First-principles data

When the gas-phase dissociative electron attachment e⁻ + ZnH(OH) → Zn(OH)⁻ + H is calculated with r²SCAN-D4//ωB97X-D3(BJ) (remark: not checked against measurements), the thermochemical threshold energy at 0 K is 1.93 eV. We ran ωB97M-V//ωB97X-D3(BJ) on the gas-phase dissociative ionization e⁻ + InCl2(NMe2) → InCl2 + NMe2⁺ + 2 e⁻ (remark: not checked against measurements; a ground state's spin is unsure; the ion is taken intact, though it has a lower isomer) and found that its thermochemical threshold energy at 0 K is 11.19 eV.